When conduction electrons in Ca2OTe (P4/nmm, No. 129) is calculated with HSE06 + SOC, the highest power factor normalised by the relaxation time at room temperature is 3.4 ×10¹⁰ W/(m K² s), the highest power factor normalised by the relaxation time at 600 K is 9.2 ×10¹⁰ W/(m K² s) and the highest power factor normalised by the relaxation time at 900 K is 16 ×10¹⁰ W/(m K² s).

We ran HSE06 + SOC on Bi2S3 (C2/m, No. 12) and found that its intrinsic Seebeck coefficient along the least conductive principal axis at room temperature is -598 μV/K, its intrinsic Seebeck coefficient along the least conductive principal axis at 600 K is 298 μV/K and its intrinsic Seebeck coefficient along the least conductive principal axis at 900 K is 276 μV/K.

We ran r2SCAN on Na2Cr2TiS6 (C2/m, No. 12) (at 300 kelvin) and found that its lattice thermal conductivity κ_L in the a direction is 4.6 W m-1 K-1, its lattice thermal conductivity κ_l in the b direction is 3.8 W m-1 K-1 and its lattice thermal conductivity along [001] is 1.6 W m-1 K-1.

We ran r2SCAN + SOC on TiS2 (P63mc, No. 186) (remark: The undoped crystal's own electrons and holes change the coefficient by 10 μV/K or more up to 10¹⁸ per cm³ at 300 K, up to 10²⁰ at 600 K and up to 10²⁰ at 900 K, and the second set's often at heavier doping and lower temperature too. Those values hang on the gap, and on giving electrons and holes the same relaxation time. r2SCAN usually makes a gap too narrow. HSE06 gives these bands a gap of 0.68 eV) and found that its relaxation-time-normalized electrical conductivity of the undoped crystal parallel to the a axis at room temperature is 0.19 ×10¹⁸ per Ω m s, its relaxation-time-normalized electrical conductivity of the undoped crystal parallel to the a axis at 600 K is 3.6 ×10¹⁸ per Ω m s, its relaxation-time-normalized electrical conductivity of the undoped crystal parallel to the a axis at 900 K is 11 ×10¹⁸ per Ω m s, its c-axis electrical conductivity per relaxation time σ/τ of the undoped material at room temperature is 0.0072 ×10¹⁸ per Ω m s, its c-axis electrical conductivity per relaxation time σ/τ of the undoped material at 600 K is 0.18 ×10¹⁸ per Ω m s and its c-axis electrical conductivity per relaxation time σ/τ of the undoped material at 900 K is 1.2 ×10¹⁸ per Ω m s.

When Cu2Ga2TeSe3 (C2, No. 5) is calculated with r2SCAN + SOC (remark: The undoped crystal's own electrons and holes change the coefficient by 10 μV/K or more up to 10¹⁸ per cm³ at 600 K and up to 10¹⁹ at 900 K, and the second set's often at heavier doping and lower temperature too. Those values, of which some even have their sign reversed, hang on the gap, and on giving electrons and holes the same relaxation time. r2SCAN usually makes a gap too narrow. HSE06 gives these bands a gap of 1.22 eV), the thermoelectric power of the undoped crystal along its lowest-resistivity direction at room temperature is -613 μV/K, the thermoelectric power of the undoped crystal along its lowest-resistivity direction at 600 K is -332 μV/K, the thermoelectric power of the undoped crystal along its lowest-resistivity direction at 900 K is -219 μV/K, the zero-doping Seebeck coefficient at room temperature in the second most conductive principal direction is -683 μV/K, the zero-doping Seebeck coefficient at 600 K in the second most conductive principal direction is -335 μV/K and the zero-doping Seebeck coefficient at 900 K in the second most conductive principal direction is -219 μV/K.

When Ca2RhHfO6 (P21/c, No. 14) (at 300 kelvin) is calculated with r2SCAN, the 50% quantile of the κ_L-weighted phonon frequency distribution is 64 cm^-1 and the 90% quantile of the κ_L-weighted phonon frequency distribution is 172 cm^-1.

When BaZn3(BO3)2F2 (P-3) is calculated with r2SCAN, the root mean square atomic displacement (O, ∥ c, 298 K) is 0.117 angstrom, the rms displacement of O perpendicular to c at 298 K is 0.074 angstrom, the root mean square atomic displacement (F, ∥ c, 298 K) is 0.102 angstrom and the rms displacement of F perpendicular to c at 298 K is 0.124 angstrom.

We ran r2SCAN on Ba3Nb2O7 (I4/mmm) and found that its first moment of the normalized barium partial phonon density of states is 105 cm^-1, its first moment of the normalized niobium partial phonon density of states is 244 cm^-1 and its first moment of the normalized oxygen partial phonon density of states is 375 cm^-1.